DFT-HSE06 run on L12 Fe3Al (Pm-3m) finished: DOS within ~0.4 eV of E_F = 0.459 states/eV per atom, spin polarization ratio near the Fermi energy = -41.65 %, max. atomic spin moment m_s = 3.000 μ_B [experiment: Fe3Al (Fm-3m): ordered moment 2.14 μB (for Fe, Fe I site)]